| Crystal | Space group | Case | Method | Remark | Result |
|---|---|---|---|---|---|
| C8H4O4Sn | C2 | (10-1) surface, ending in O over HO | r2SCAN+rVV10 | - | specific surface energy 0.25 J/m^2 |
| cubic gallium phosphide | - | substitutional Te on the P site neighboring substitutional O on the P site | HSE06 | the host may rearrange around O_P–Te_P(0) | metastable charge-state transition level (+1/0) referenced to the VBM 0.55 eV; metastable charge-state transition level (+1/0) under the CBM 1.69 eV |
| GdRh2 | Fd-3m | (311) surface, ending in half a plane of Rh over Gd | r2SCAN | - | surface relaxation Δz of the outer Rh atoms (relative to the slab center, outward positive) -0.29 Å |
| Mg2C | Fm-3m | B on C's site, in the growth that favours it most | r2SCAN with HSE06 band edges | - | formation energy in the +2 charge state with the Fermi level at the valence band maximum 1.42 eV; formation energy in the +1 charge state with the Fermi level at the valence band maximum 1.45 eV; formation energy in the 0 charge state with the Fermi level at the valence band maximum 1.82 eV; formation energy in the -1 charge state with the Fermi level at the valence band maximum 2.57 eV |
| YCuZn | C2/m | (010) face, outermost layer YCuZn, subsurface YCuZn | r2SCAN | - | specific surface energy 1.41 J/m^2 |
| Sr2GeO4 | Pna21 | N on O's site, site 4a at 0.25 0.51 0.36 | HSE06 | - | charge-state transition level (+3/+2) referenced to the VBM 0.69 eV; charge-state transition level (+3/+2) under the CBM 4.78 eV; charge-state transition level (0/-1) referenced to the VBM 2.58 eV; charge-state transition level (0/-1) under the CBM 2.89 eV |
| ordered Mg0.2Cd0.8S | R3m | substitutional F on the S site, site 3a at 0 0 0.35, in the growth that favours it most | r2SCAN+rVV10 with HSE06 band edges | - | ΔHf (EF = E_VBM + Eg/2) 1.34 eV |
| Y6SeO12 | R-3 | substitutional N on the O site, site 18f at 0.04 0.18 0.89 | HSE06 | - | charge-state transition level (+1/0) referenced to the VBM 1.32 eV; charge-state transition level (+1/0) under the CBM 2.59 eV; charge-state transition level (0/-1) referenced to the VBM 2.17 eV; charge-state transition level (0/-1) under the CBM 1.75 eV |
| BiCdS2Br | C2/m | antisite Br on the S sublattice, site 4i at 0.08 0 0.76 | HSE06 | - | charge-state transition level (+1/-1) referenced to the VBM 2.38 eV; charge-state transition level (+1/-1) under the CBM 0.20 eV |
| Y5Sb3 | P63/mcm | (10-11) face, outermost layer half a plane of Y, subsurface Sb | r2SCAN+rVV10 | - | tensile surface stress τ averaged over in-plane directions 1.1 N/m |
| Cs3LaBr6 | C2/c | (100) surface, ending in 0.5 Cs (out of 2 Cs) over 3 Br, Cs, La, Cs, 3 Br, 2 Cs and 2 Br, from the bulk band edges | HSE06 | - | electron affinity 0.33 eV |
| YRuO4 | P21/c | (10-1) face, outermost layer 2 O, subsurface O, from the bulk band edges | r2SCAN | - | IP 6.74 eV |
| β-Ga2O3 | C2/m | C on O's site next to Zr on Ga's site | HSE06 | C_O–Zr_Ga(+5) has rearranged away from the named sites; C_O–Zr_Ga(+5) may not be converged | pair binding energy (C_O^•••• + Zr_Ga^• ⇌ (C_O-Zr_Ga)^•••••, isolated defects minus complex) -1.71 eV |
| CaZnO2 | Pnma | (101) surface, ending in Zn over O, from the bulk band edges | HSE06 | - | IP 5.18 eV |
| V2Se9 | C2/c | (11-1) face, outermost layer Se, subsurface Se and Se | r2SCAN+rVV10 | - | tensile surface stress τ averaged over in-plane directions 0.1 N/m |
| K2NiF4-type Ba2ZrS4 | - | substitutional Al on the Zr site, in the growth that favours it most | r2SCAN+rVV10 with HSE06 band edges | The perfect crystal gains by a distortion that a defect or a carrier set off in another calculation, so it is probably unstable at 0 K, and these numbers are for the undistorted form | ΔHf (EF = E_VBM + Eg/2) 1.18 eV |